Simulation summary

We ran DD-RSH-CAM on gold at an interstitial site (Au_i) in diamond-cubic Ge (remark: a lower state may be missing; the guest may have taken a host atom's site; a charge may not be stable; this method missed its lab check) and found that its lowest stable charge state q is -1 e.
When the reaction Co(CH3)* + Cl* + CH4(g) → Co(CH3)2* + HCl(g) at the added Co atom (originally bonded to 4 Cl) on CoCl2(10-14) + 1 CoCl2 unit (1.49 nm² slab cell) is calculated with rev-vdW-DF2//r²SCAN+rVV10 (remark: not checked against measurements; another spin state is close in energy; its electronic state is in doubt), the reaction energy ΔE for taking up the ligand is 0.86 eV.
We ran PBE0-D3(BJ)//ωB97X-D3(BJ) on the reaction ReOF4(g) → ReOF3(g) + F(g) (remark: not checked against measurements) and found that its dissociation energy at 0 K is 4.64 eV.
When the reaction B2H6 → B2H5* + H* (in which further bonds part too, opening one of the surface's Si-O bonds) on dried a-SiO2 substrate with strained Si exposed at the surface and free OH at 1.4 groups/nm² (in-plane cell area 1.45 nm²) is calculated with r²SCAN+rVV10 (remark: one patch of a glass that a learned potential made; other bonds change too; the slab has a lower form), the length of the new B-O bond in the product is 1.38 Å and the length of the new H-Si bond in the product is 1.45 Å.
When H2S adsorbed on bare Si(111), with adatoms and rest atoms (2×2) (coverage 0.65 per nm², intact) is calculated with r²SCAN+rVV10 (remark: at best metastable, as a reacted form is lower in r2SCAN+rVV10), the minimum non-bonding separation of adsorbate S from surface Si is 3.67 Å and the largest S-H bond length change upon adsorption is 0.004 Å.
When the reaction Mo(NtBu)2(NMe2)2 → Mo(NtBu)2(NMe2)* + NMe2* (Mo(NtBu)2(NMe2)2 = bis(tert-butylimido)bis(dimethylamido)molybdenum) at a full inhibitor layer of butylphosphonic acid (bound by BuPO3H2 → PC4H10O3* + ½ H2; 5.9 per nm²) on bare Mo(110) (1.54 nm² cell, gas at 10 Pa) is calculated with transition-state theory on optB88-vdW//r²SCAN+rVV10 (remark: not checked against measurements; a structure isn't fully relaxed; a surface atom is drawn up, over an unknown barrier; an inhibitor lifts off the surface, over an unknown barrier; from a constrained structure, not a true saddle; includes a rearrangement of the surface; its electronic state is in doubt; the inhibitors move aside, over an unknown barrier; with estimated vibrations), the Arrhenius activation energy of the reaction from the adsorbed state at 250 °C is 4.15 eV, the log10(k/s⁻¹) from the adsorbed state at 250 °C is -31.5 and the lg of the reactive collision probability at the surface at 250 °C is -44.3.
We ran DFT-r2SCAN on a Zn atom (bonded to 4 O; 2.52 Å from the defect) at interstitial H (charge -1; as H on metal; nearest metals Zn at 1.7 Å, Zn at 1.7 Å, Zn at 2.4 Å, Zn at 2.5 Å and Zn at 3.0 Å) in amorphous InGaZnO4 (cooled at 270 K/ps) (remark: such values missed their lab check; a learned potential made the glass; usually not the lowest form at this charge) and found that its ⁶⁷Zn quadrupole coupling constant (C_Q) is 18.2 MHz and its quadrupolar asymmetry parameter ηQ is 0.88.
When a vacancy–oxygen defect pair (v_Si–O_i) in 4H-SiC (4H polytype, charge -1, spin 1/2, on the hexagonal site of Si, about Cs symmetry, nucleus: Si with 4 C at 1.84 to 1.90 Å, 1.84 Å from the atom with the most spin) is calculated with DD-PBE0 on HSE06 geometries, the Voronoi spin population of the atom is 0.006 electrons.
We ran optB88-vdW//r²SCAN+rVV10 on the reaction EtOH → C2H5O* + H* (by C-H scission, with further changes of bonds; EtOH = ethanol) on pristine C54-TiSi2(001) (in-plane cell area 1.57 nm²) (remark: not checked against measurements; other bonds change too; the slab has a lower form) and found that its ΔE, separated reactants → adsorbed products is -0.24 eV.
We ran r²SCAN+rVV10 on a free-standing θ-Al2O3(100) slab (C2/m) with 6 cation layers (2 H2O adsorbed per side per 33 Å², (2×1) surface unit cell, indices of the 11.8 × 2.9 × 5.6 Å bulk cell) (remark: not checked against measurements) and found that its d_1,2 (cation layers numbered from the surface, mean of both surfaces) is 2.848 Å, its d_2,3 (cation layers numbered from the surface, mean of both surfaces) is 2.873 Å and its d_3,4 (cation layers numbered from the surface, mean of both surfaces) is 2.842 Å.
We ran scalar-relativistic CCSD(T) on a single gas-phase pair of neutral Ti and In atoms (pair energy minus the sum of the isolated-atom energies, lowest state found) (remark: not checked against measurements) and found that its energy relative to the separated atoms at R = 2.2 Å is 0.776 eV and its energy relative to the separated atoms at R = 2.4 Å is -0.135 eV.
We ran DFT-r2SCAN on an interstitial H atom near the interface of a Si4O5N2 layer on Si(001) (Δz = 1.3 Å into Si from interface 1, 1 Si bonded in the +1 state, 1 Si in the -1 state) (remark: one site in one model; one charge is only metastable; includes a wider rearrangement of the stack; a lower state of another sort isn't counted; not converged with the cell's size; its depth differs with its charge; the same calculation in HSE06 missed its lab check) and found that its E(0/-1) − EV, with EV of Si is -0.44 eV.
When an O atom (in O2; bonded to O, and to 2 Cu of the surface) of reacted O3 (split into O2 (on Cu) and O (on Cu)) on bare (111)-oriented copper surface (coverage 1.14 × 10¹⁴ cm⁻²) is calculated with RPBE ΔSCF on r²SCAN+rVV10 geometries (remark: not checked against measurements; other products may be lower), the core-level O 1s binding-energy shift (relative to O bonded to 2 O in gaseous O3, after adding the adsorbate-free surface's work function) is -11.91 eV.
When the reaction N-MoF5* + NH3 + NH3 → N-MoF4(NH2)* + NH3·HF (co-reactant's ligand exchange; following N-H* + MoF6 → N-MoF5* + HF; the grafted Mo is bonded to one N of the surface; one surface proton has also moved) on NH2/NH-terminated β-Si3N4(0001) (6.0 NH2 nm⁻², 6.0 NH nm⁻²) (in-plane supercell area 1.50 nm²) is calculated with ωB97M-V//r²SCAN+rVV10 (remark: r2SCAN+rVV10 missed its lab check on barriers; the relay never takes the proton), the barrier height referenced to the adsorbed state is 0.73 eV, the apparent activation energy (TS relative to the separated reactants) is -0.28 eV and the reverse reaction barrier measured from an intermediate is 0.54 eV.
We ran DFT-PBEsol on F_i migration in hexagonal close-packed Ru (path: the lowest for long-range travel along one line) (remark: this method missed its lab check) and found that its migration volume ΔVm = ∂Em/∂P is -0.1 Å3, its slope of migration energy vs. tensile biaxial strain in the (001) plane is -275 meV/% and its strain sensitivity of the diffusion (migration) barrier, ∂Em/∂ε, uniaxial stress along [100], tension positive is -101 meV/%.
When H interstitial in a stack of amorphous Al2O3 between two TiN(001) electrodes (distance 7.4 Å to the electrode's outermost atomic plane, interface 1, in the a-Al2O3 layer, 8.6×10¹³ cm⁻²) is calculated with DFT-HSE06 (remark: one site in one model; includes a wider rearrangement of the stack; far spins add noise; only one void was searched; not checked against measurements), the ΔEf at the gate-electrode Fermi level, H2 molecules as reference is -0.25 eV.
We ran r²SCAN+rVV10//rev-vdW-DF2 on the CH3OH* + Cl* → CH3O* + HCl* step on the (111) surface of Rh (remark: the same calculation in rev-vdW-DF2 missed its lab check; only an estimate, as no saddle converged; the slab's lower magnetic state isn't used) and found that its reaction barrier referenced to the separately adsorbed reactants is 1.64 eV.
When a Ti atom (bonded to 4 Cl, and to O of the surface) of intact adsorbed TiCl4 on pristine (-111) facet of m-HfO2 (coverage 0.76 × 10¹⁴ cm⁻²) is calculated with r²SCAN ΔSCF on r²SCAN+rVV10 geometries (remark: its lab check passed, but had no case like this; its calibration, in a metal, may not carry over; less sure, as electrons probably drifted into a level that the hole pulls down; less sure for a transition metal in a compound), the binding energy Eb of the titanium 2p3/2 level with respect to the vacuum level of the surface without adsorbates (calibrated to one measured line) is 463.43 eV.
When CrB-type TaB (r2SCAN cell and atomic positions, with b > a > c) is calculated with r²SCAN + Boltzmann transport with a constant relaxation time (remark: this method missed its lab check on Hall coefficients for a constant mean free path), the ordinary Hall effect (OHE) coefficient in a weak a-axis magnetic field at 295 K (negative for electrons) is -5.30 ×10⁻¹⁰ m³/C, the initial slope dρ_H/dB of the ordinary Hall resistivity for B ∥ b at 295 K (negative if electron-like) is -4.72 ×10⁻¹⁰ m³/C, the low-field ordinary Hall coefficient RH at 295 K for B ∥ c is -9.60 ×10⁻¹⁰ m³/C and the low-field ordinary Hall constant at 295 K, averaged over field directions (positive if hole-like) is -6.54 ×10⁻¹⁰ m³/C.
We ran r²SCAN+rVV10 on Tm-doped monoclinic ZrO2 (P21/c) with Tm on 12.5% of cation sites and charge-compensating vacancies on 3.12% of O sites (0 GPa, Zr28Tm4O62 quasirandom supercell, single configuration) (remark: not checked against measurements) and found that its shortest lattice parameter of the pseudocubic cell is 5.198 Å, its intermediate pseudocubic lattice parameter is 5.211 Å and its longest pseudocubic lattice constant is 5.356 Å.
We ran HSE06 on r²SCAN+rVV10 geometries on wurtzite AlN with an aluminum vacancy at a 180° domain wall on the (10-10) plane (zigzag inversion domain wall IDB*, defect charge -3, one defect in every 185 Å² of wall plane, wall held planar throughout its motion) (remark: not checked against measurements; uncorrected for its images' field, which can attract the wall) and found that its Ea for the wall step through the defect, easier direction is 4.024 eV, its energy barrier for the domain wall to step through the defect in the harder direction is 5.061 eV, its Ea for domain-wall motion past the defect (overall, easy direction) is 6.646 eV and its maximum cumulative energy rise as the domain wall passes the defect, harder direction is 6.652 eV.
We ran HSE06 on r²SCAN geometries on a Zn atom (bonded to 5 O; 3.71 Å from the defect) at interstitial H (charge -1; as a hydroxyl; nearest metals In at 2.5 Å, In at 2.6 Å, In at 2.6 Å, Ga at 2.9 Å and In at 3.0 Å) in amorphous In-Ga-Zn-O (In:Ga:Zn = 1:2:1) (remark: such values missed their lab check; a learned potential made the glass; it may ionize in a larger cell; metals trap two of the electrons, and in HSE06 such forms are almost never as stable as charge +1; includes a lasting rearrangement of the glass) and found that its ⁶⁷Zn quadrupole coupling constant (C_Q) is -13.1 MHz.
We ran DFT-r2SCAN on an O atom (bonded to 3 Ga; 3.29 Å from the defect) at an O vacancy (charge +2; the missing O was bonded to 3 Ga; nearest metals Ga at 2.0 Å, Ga at 2.2 Å, Ga at 2.4 Å, Zn at 3.1 Å and Ga at 3.1 Å) in amorphous gallium zinc oxide with an atomic Ga:Zn ratio of 2:1 (remark: not checked against measurements; a learned potential made the glass; without the cell's charged background, about 0.2 eV higher per unit of positive charge; with the core hole its sign may differ) and found that its O 1s BE shift (initial state only) vs. mean O BE of the defect-free film is 0.53 eV and its O 1s BE shift (initial state only, same atom, defective minus pristine) is 0.10 eV.
When the gas-phase reaction ZrCl3(NMe2) → ZrCl3 + NMe2 is calculated with a collision-limit estimate on PBE0-D3(BJ) (remark: not checked against measurements), the log10 of the upper limit to the high-pressure-limit rate constant (s⁻¹) at 200 °C is -21.3, the log10 of the upper limit to the high-pressure-limit rate constant (s⁻¹) at 300 °C is -14.3 and the log10 of the upper limit to the high-pressure-limit rate constant (s⁻¹) at 400 °C is -9.4.